DFT results

According to r2SCAN with semicore states, a Zn atom (bonded to 4 O at 1.93 to 1.98 Å) in amorphous mixed oxide of indium, gallium and zinc in the atomic proportions 1:3:6 (pristine, quenched model 6) (remark: such values missed their lab check; a learned potential made the glass) has a ⁶⁷Zn C_Q of -16.3 MHz.
According to LAK on r2SCAN geometries, a Zn atom (bonded to 4 O at 2.00 to 2.07 Å) in amorphous mixed oxide of indium, gallium and zinc in the atomic proportions 5:1:6 (pristine, quenched model 5) (remark: such values missed their lab check; a learned potential made the glass) has a ⁶⁷Zn C_Q of 32.5 MHz.
At the r2SCAN with semicore states level, a Zn atom (bonded to 4 O at 1.88 to 2.03 Å) in amorphous In-Zn oxide (In:Zn = 1:5) (defect-free, quenched sample 3) (remark: such values missed their lab check; a learned potential made the glass) shows a ⁶⁷Zn C_Q of 34.1 MHz.
According to LAK on r2SCAN geometries, a Zn atom (bonded to 4 O; 3.79 Å from the defect) at an O vacancy holding two H (charge 0; as two H on metals; the missing O was bonded to 1 In, 1 Ga and 2 Zn; nearest metals Zn at 1.9 Å, Zn at 2.0 Å, In at 2.2 Å, Ga at 2.3 Å and Ga at 3.6 Å) in amorphous In-Ga-Zn oxide (In:Ga:Zn = 1:4:1) (remark: such values missed their lab check; a learned potential made the glass; includes a lasting rearrangement of the glass) has a ⁶⁷Zn C_Q of 15.3 MHz.
At the r²SCAN level, a Zn atom (bonded to 4 O; 3.85 Å from the defect) at an O vacancy (charge +2; the missing O was bonded to 2 Ga and 1 Zn; nearest metals Zn at 1.9 Å, Ga at 2.5 Å, Ga at 2.8 Å, Ga at 2.8 Å and Ga at 3.2 Å) in a-GaZnO (Ga:Zn = 2:1) (remark: such values missed their lab check; a learned potential made the glass) shows a ⁶⁷Zn C_Q of -22.8 MHz and a quadrupolar asymmetry of 0.24.
At the LAK on r2SCAN geometries level, a Zn atom (bonded to 4 O at 1.89 to 2.00 Å) in amorphous In-Ga-Zn oxide (In:Ga:Zn = 2:1:3) (defect-free, quenched sample 5) (remark: such values missed their lab check; a learned potential made the glass) shows a ⁶⁷Zn C_Q of -19.3 MHz.
At the r²SCAN level, a Zn atom (bonded to 5 O; to 4 O without the defect; 2.45 Å from the defect) at interstitial H (charge -1; as a hydroxyl; nearest metals Zn at 2.4 Å, Zn at 2.4 Å, Zn at 2.7 Å, Zn at 2.9 Å and Ga at 3.3 Å) in a-GaZnO (Ga:Zn = 1:2) (remark: such values missed their lab check; a learned potential made the glass; metals trap two of the electrons, and in HSE06 such forms are almost never as stable as charge +1; includes a lasting rearrangement of the glass; the sign means little, as η is near 1) shows a ⁶⁷Zn C_Q of -17.3 MHz and a quadrupolar asymmetry of 0.96.
At the LAK on r2SCAN geometries level, a Zn atom (bonded to 4 O at 1.95 to 2.01 Å) in a-InZnO (In:Zn = 1:2) (pristine, quenched model 3) (remark: such values missed their lab check; a learned potential made the glass) shows a ⁶⁷Zn C_Q of 18.3 MHz.